Simulation summary

formula	symmetry	method	result	expt.
ordered Rb$_{0.5}$Li$_{0.5}$Br	Cmc2$_1$	r2SCAN	ε$_∞$ 2.59; wavenumber of the lowest optical phonon at the Γ point 21 cm-1; frequency of the highest optical mode at the Γ point (LO–TO splitting included) 358 cm-1; mean polar phonon frequency 27 cm-1	-
dreyerite (BiVO$_4$)	-	r2SCAN	ε$_∞$ 5.34; wavenumber of the softest optical phonon 65 cm-1; frequency of the highest optical mode at the Γ point (LO–TO splitting included) 928 cm-1	-
ordered Na$_{1.5}$Li$_{0.5}$BeF$_4$	C2/c	r2SCAN	ε$_∞$ 1.85; wavenumber of the softest optical phonon 63 cm-1; frequency of the highest optical mode at the Γ point (LO–TO splitting included) 983 cm-1; dielectric factor 1/ε∞ − 1/ε0 in the Fröhlich coupling 0.419	-
Na$_2$CaSiO$_4$	P2$_1$3	r2SCAN	ε$_∞$ 2.68; wavenumber of the softest optical phonon -79 cm-1; frequency of the highest optical mode at the Γ point (LO–TO splitting included) 1041 cm-1	-
K$_3$BC$_2$N$_2$	I4/mmm	r2SCAN	ε$_∞$ 3.58	-
RbScS$_2$	R-3m	r2SCAN	ε$_∞$ 5.11; wavenumber of the lowest optical phonon at the Γ point 87 cm-1; frequency of the highest optical mode at the Γ point (LO–TO splitting included) 369 cm-1; lowest polar transverse optical phonon frequency ω$_{TO}$ 141 cm-1; static birefringence 1.19	-
Na$_8$(HPO$_4$)(PO$_4$)$_2$	Pmn2$_1$	r2SCAN	ε$_∞$ 2.14; wavenumber of the lowest optical phonon at the Γ point 22 cm-1; frequency of the highest optical mode at the Γ point (LO–TO splitting included) 3639 cm-1; mean polar phonon frequency 42 cm-1	-
NaLi$_2$Br$_3$	Cmc2$_1$	r2SCAN	ε$_∞$ 2.51; wavenumber of the lowest optical phonon at the Γ point 40 cm-1; frequency of the highest optical mode at the Γ point (LO–TO splitting included) 363 cm-1; mean polar phonon frequency 177 cm-1	-
LiOCN	R3m	r2SCAN	ε$_∞$ 2.45; wavenumber of the lowest optical phonon at the Γ point 84 cm-1; frequency of the highest optical mode at the Γ point (LO–TO splitting included) 2368 cm-1; mean polar phonon frequency 153 cm-1	-
ramsdellite TiO2	Pnma	r2SCAN	ε$_∞$ 5.73; wavenumber of the softest optical phonon 58 cm-1; frequency of the highest optical mode at the Γ point (LO–TO splitting included) 864 cm-1; refractive index for light polarised along the slowest principal axis 2.61; largest principal value of Z*(Ti) 7.04 e	TiO2 (rutile, P42/mnm): electronic permittivity = 7
Ca(N$_3$)$_2$	C2/c	r2SCAN	ε$_∞$ 2.78; wavenumber of the lowest optical phonon at the Γ point 71 cm-1; frequency of the highest optical mode at the Γ point (LO–TO splitting included) 2281 cm-1	-
Zr$_2$Te$_4$O$_{11}$Cl$_2$	P-1	r2SCAN	ε$_∞$ 4.38	-